| crystal | symmetry | system | functional | result |
|---|---|---|---|---|
| LaY4Se5 | R-3m, rhombohedral | - | HSEsol | calculated VBM–CBM gap 0.00 eV |
| Sr2MgS3 | P-3m1, trigonal | (10-10) surface plane, 3.5 Å thick | HISS | E_vac − E_CBM 2.51 eV |